Calculated properties

Task: estimate the DFT-HSE06 result for a defect pair of a Zr-on-Hf substitution and a La-on-Hf substitution in monoclinic HfO₂ [P2₁/c] (charge +2, spin 3/2, about C1 symmetry, nucleus: O with 1 Zr at 2.05 Å, 1 Hf at 2.22 Å, 1 O at 2.31 Å and 1 La at 2.36 Å, 5.96 Å from the atom with the most spin).
Answer: PAW-sphere p spin population of the atom 0.436 electrons